Compound  Symmetry  Theory  Remark  Formation energy per atom [eV atom⁻¹]
Mg2SiCO6  R32  DFT-PBE  -  -2.26
Hf2ZrCN  R3m  WC  doubtful: it includes the strain energy of another functional's geometry  -1.16